| compound | symmetry | case | functional | magnetic moment [μB/atom] |
|---|---|---|---|---|
| VPt2Se6 | C2/m, monoclinic | under biaxial strain of -1.5% in the (001) plane | PBE+D3(BJ) | 0.15 |
| SrPbRu2O6 | Imm2, orthorhombic | - | WC | 0.33 |